Task: estimate the scalar-relativistic ωB97M-V result for a single gas-phase pair of neutral Fe and Ru atoms (zero of energy at infinitely separated atoms, lowest electronic state obtained) (remark: not checked against measurements).
Answer: interaction energy (0.25 Å apart) 11573.0 eV, interaction energy (0.3 Å apart) 7444.8 eV, interaction energy (0.35 Å apart) 4991.1 eV, interaction energy (0.4 Å apart) 3473.6 eV, interaction energy (0.45 Å apart) 2478.2 eV and interaction energy (0.5 Å apart) 1815.9 eV